{"compound": "Ca2BiO4", "space_group": "Pbam", "method": "r2SCAN meta-GGA", "remark": "has imaginary modes; may be too low, without LO-TO splitting", "max. phonon frequency [cm⁻¹]": 508}
{"compound": "YIn3Se4", "space_group": "R-3m", "method": "r2SCAN+rVV10", "remark": "may be too low, without LO-TO splitting", "max. phonon frequency [cm⁻¹]": 227}
{"compound": "Ba5P4", "space_group": "Cmce", "method": "r2SCAN+rVV10", "max. phonon frequency [cm⁻¹]": 366}
{"compound": "Cs2Sn(IO3)6", "space_group": "R-3", "method": "r2SCAN meta-GGA", "max. phonon frequency [cm⁻¹]": 839, "highest zone-center longitudinal optical phonon frequency [cm⁻¹]": 838, "phonon band center [cm⁻¹]": 323, "Debye temperature from the first moment of the phonon density of states [K]": 619, "widest gap in the phonon density of states [cm⁻¹]": 209, "vibrational energy at 0 K [meV atom⁻¹]": 60.0}
{"compound": "KCuSe", "space_group": "P63/mmc", "method": "r2SCAN meta-GGA", "max. phonon frequency [cm⁻¹]": 219, "highest zone-center longitudinal optical phonon frequency [cm⁻¹]": 211, "phonon band center [cm⁻¹]": 126, "Debye temperature from the first moment of the phonon density of states [K]": 242, "widest gap in the phonon density of states [cm⁻¹]": 0, "vibrational energy at 0 K [meV atom⁻¹]": 23.5}
{"compound": "CsHg5Cl11", "space_group": "C2/m", "method": "r2SCAN+rVV10", "max. phonon frequency [cm⁻¹]": 356, "highest zone-center longitudinal optical phonon frequency [cm⁻¹]": 356, "phonon band center [cm⁻¹]": 127, "Debye temperature from the first moment of the phonon density of states [K]": 245, "widest gap in the phonon density of states [cm⁻¹]": 102, "vibrational energy at 0 K [meV atom⁻¹]": 23.7}
{"compound": "TaSbO5", "space_group": "C2/c", "method": "r2SCAN meta-GGA", "max. phonon frequency [cm⁻¹]": 1001, "highest zone-center longitudinal optical phonon frequency [cm⁻¹]": 985, "phonon band center [cm⁻¹]": 399, "Debye temperature from the first moment of the phonon density of states [K]": 765, "widest gap in the phonon density of states [cm⁻¹]": 52, "vibrational energy at 0 K [meV atom⁻¹]": 74.1}
{"compound": "MgFe2O5", "space_group": "Cmcm", "method": "r2SCAN+U", "remark": "may be too low, without LO-TO splitting", "max. phonon frequency [cm⁻¹]": 727}